Calculated properties

## Bi2FeO6Sc [R3], -0.75% axial strain in the [0001] direction
PBEsol results
remark: not the ground state
mean atomic volume: 12.9 Å³ per atom